Calculated properties

bare Mo(110) slab, benzaldehyde adsorbed, 1.12 nm² cell by optB88-vdW//r2SCAN+rVV10 (remark: not checked against measurements) → molecular adsorption energy (negative if bound) -3.94 eV
β-Si3N4(0001) with 6.0 OH and 6.0 NH per nm², HfCl4 adsorbed on a full inhibitor layer of (dimethylamino)trimethylsilane (bound by SiMe3(NMe2) + H* → SiC3H9* + C2H7N; 2.0 per nm²), 1.50 nm² cell by HSE06-D3(BJ)//r2SCAN+rVV10 (remark: not checked against measurements; the slab has a lower form) → molecular adsorption energy (negative if bound) -0.45 eV
bare amorphous Al2O3, aniline adsorbed, 1.11 nm² cell by optB88-vdW//r2SCAN+rVV10 (remark: not checked against measurements; one patch of a glass that a learned potential made) → molecular adsorption energy (negative if bound) -1.82 eV
methylated a-SiO<sub>2</sub> representing SiOCH, with surface densities of 2.8 nm⁻² for Si-CH<sub>3</sub> and 1.4 nm⁻² for OH, tris(dimethylamino)(methyl)silane adsorbed, 1.45 nm² cell by rev-vdW-DF2//r2SCAN+rVV10 (remark: not checked against measurements; one patch of a glass that a learned potential made; the slab may have a lower form) → molecular adsorption energy (negative if bound) -0.83 eV
bare Ru(0001) slab, bis(ethylcyclopentadienyl)ruthenium adsorbed on a full inhibitor layer of iodoethane (bound by EtI → C2H4* + I* + ½ H2; 2.5 per nm²), less one molecule per cell,, 1.57 nm² cell by optB88-vdW//r2SCAN+rVV10 (remark: not checked against measurements) → molecular adsorption energy (negative if bound) -1.11 eV
bare W(110) slab, Mo(C6H6)2 adsorbed on a full inhibitor layer of acetylacetone (enol) (bound by Hacac → C5H7O2* + ½ H2; 2.7 per nm²), less one molecule per cell,, 1.48 nm² cell by rev-vdW-DF2//r2SCAN+rVV10 (remark: not checked against measurements; a structure isn't fully relaxed) → molecular adsorption energy (negative if bound) -1.49 eV
amorphous HfO<sub>2</sub> with 6.7 OH per 100 Å² of surface, tetrakis(dimethylamido)hafnium adsorbed on a full inhibitor layer of hexamethyldisilazane (bound by SiMe3(NHSiMe3) + H* → SiC3H9* + SiC3H11N; 2.5 per nm²), 1.19 nm² cell by r2SCAN+rVV10 (remark: not checked against measurements; one patch of a glass that a learned potential made) → molecular adsorption energy (negative if bound) -0.81 eV
pristine (100) surface of TiN, tricarbonyl(trimethylenemethane)ruthenium adsorbed on a full inhibitor layer of butylamine (bound by BuNH2 → C4H10N* + ½ H2; 5.6 per nm²), less one molecule per cell,, 1.78 nm² cell by optB88-vdW//r2SCAN+rVV10 (remark: not checked against measurements; its electronic state is in doubt) → molecular adsorption energy (negative if bound) -0.93 eV